## NaMnAsO4 (space group I-4), spins parallel
DFT-PBEsol results
magnetic moment: 0.71 μB per atom